With HSE06 on r2SCAN geometries, we obtain for an O atom (bonded to 1 In, 2 Ga and 1 Zn; 3.50 Å from the defect) at interstitial H (charge -1; as H on metal; nearest metals In at 1.9 Å, In at 2.0 Å, Zn at 2.2 Å, Ga at 3.2 Å and Zn at 3.3 Å) in amorphous InGaZnO4 with a low mass density of 5.53 g cm⁻³ (remark: such values missed their lab check; a learned potential made the glass; usually not the lowest form at this charge) a NQCC C_Q for ¹⁷O of 2.51 MHz.